MnTe$_2$ in P-3m1, trigonal | LDA | electronic density of states near the Fermi level (within about 0.2 eV) 0.690 states/eV per atom | average v$_F$ 3.836 10⁵ m/s | spin polarization around the Fermi energy 4.55 % | largest local spin magnetic moment μ$_{spin}$ 3.193 μ_B [expt.: MnTe2 (cubic, Pa-3): ordered moment 5 μB (for Mn, 4.2 K)]
Pt$_4$SnSr in F-43m, cubic | HSE06 | electronic density of states near the Fermi level (within about 0.2 eV) 0.445 states/eV per atom
Mo$_2$Ta$_3$W$_3$ in Cmm2, orthorhombic | MACE-MPA-0 (machine-learned potential) | formation energy from the elements -0.1 eV atom⁻¹
CdRuNi2C in P4/mmm | WC | calculated E$_{gap}$ 0.0 eV
MoTiV$_2$ in Fm-3m, cubic | HISS | volume 14 Å3/atom
BaAl2TiO6 in R3, R3 order with 33% unlike pairs | MACE-MPA-0 (machine-learned potential) | formation energy from the elements -3.1 eV atom⁻¹
C$_4$H$_6$Cl$_{10}$Ge$_4$ in P-1, triclinic | SevenNet-l3i5+D3(BJ) (machine-learned potential) | volume 19 Å3/atom
MoSSe$_3$W in C2/m, monoclinic | rev-vdW-DF2 | calculated lowest direct bandgap 1.243 eV
RuPt2AgAl4 in Pmmm | LDA | electronic density of states near the Fermi level (within about 0.2 eV) 0.317 states/eV per atom
GaMgO$_4$V in Imma, orthorhombic | HSE06 | total magnetic moment per atom 0.3 μB/atom
Ag3Cu in Pmmn | PBEsol | volume 15 Å3/atom
Hf2CN in Pmm2 | r²SCAN | lattice parameter a 4.572 Å | length of lattice vector b 4.575 Å | cell parameter along the c axis 9.146 Å | mass density 13.30 g/cm^3 | nearest-neighbor distance averaged over all atoms 2.265 Å
Fe$_3$Mn$_3$NiPd in Cmcm, orthorhombic | PBEsol | formation energy from the elements 0.1 eV atom⁻¹
AlIn$_4$P$_4$Sb in Imm2, orthorhombic | GFN1-xTB (tight binding) | min. optical phonon freq. at Γ (imag. as negative) -30.96 cm^-1
Ga$_2$MnPd in P4/mmm, tetragonal | PBEsol (remark: not the ground state; without LO-TO splitting) | highest Γ-point phonon frequency 245 cm^-1
AgCl$_6$Mo in R-3, rhombohedral, ε_[1-100] = +1%, uniaxial | r²SCAN | volume 24 Å3/atom
AlIn$_3$N$_5$Sc in Imm2, orthorhombic, (001) in-plane biaxial strain of +3% | PBEsol | strain energy 9.402 meV atom⁻¹ | mean in-plane stress σ$_∥$ (positive = tensile) 3.424 GPa
Al$_3$Co$_2$Pt in P3m1, trigonal | PBEsol | electronic density of states near the Fermi level (within about 0.2 eV) 0.787 states/eV per atom | spin polarization around the Fermi energy -45.97 % | largest local spin magnetic moment μ$_{spin}$ 1.810 μ_B | E$_{MAE}$ (easy axis > 0) 0.050 meV atom⁻¹ | magnetocrystalline anisotropy energy per unit volume (positive values favor an easy axis) 0.591 MJ/m³ | orbital contribution to the magnetic moment of the most magnetic element 0.094 μ_B
La$_2$LiPt in Pmc2$_1$, orthorhombic | PET-OMat-S (machine-learned potential) | B$_0$ 46 GPa
AsCd$_2$Na$_2$P in P-4m2, tetragonal | PET-OMAD-S (machine-learned potential) | B$_0$ 45 GPa
InMg$_2$Pt$_2$Zn in P-4m2, tetragonal, at 8 GPa | r²SCAN | volume 18 Å3/atom
ZrS2, sheet, on the lattice of SnS2 | r²SCAN (remark: without LO-TO splitting) | highest Γ-point phonon frequency 355 cm^-1
FeO$_6$Pb$_2$Ta in P4/mmm, tetragonal | PBEsol (remark: not the ground state) | volume 13 Å3/atom
SnMo3Se2Te6 in P3m1 | vdW-DF2 | calculated E$_{gap}$ 0.0 eV
Cd4PbS5 in R3m | HSE06 | calculated E$_{gap}$ 2.1 eV
LaYNi4Si4 in Cmmm | HISS | electronic density of states near the Fermi level (within about 0.2 eV) 0.415 states/eV per atom
Co$_2$FeHf$_3$ in P-3m1, trigonal | MACE-MPA-0 (machine-learned potential) | min. optical phonon freq. at Γ (imag. as negative) 65.42 cm^-1
AlBr$_6$Sr in Fm-3m, cubic | HSE06 | calculated E$_{gap}$ 0.0 eV
CrPd$_3$ in I4/mmm, tetragonal, (001) in-plane biaxial strain of -2.4% | SevenNet-l3i5 (machine-learned potential) | volume 15 Å3/atom
CaO$_6$Sr$_5$ in C2/m, monoclinic, (010) in-plane biaxial strain of -2% | r²SCAN | strain energy 8.965 meV atom⁻¹ | mean in-plane stress σ$_∥$ (positive = tensile) -4.214 GPa
CrNi$_3$ in Pmmm, orthorhombic | MACE-MPA-0 (machine-learned potential) | B$_0$ 205 GPa
NiRu$_7$ in P-6m2, hexagonal, (10-10) in-plane biaxial strain of -0.5% | PBEsol | reflectivity at 589 nm 70.58 % | index of refraction n for 589 nm light 4.867 | imaginary refractive index (589 nm) 5.636 | index of refraction n for 193 nm light 0.748 | imaginary refractive index (193 nm) 2.676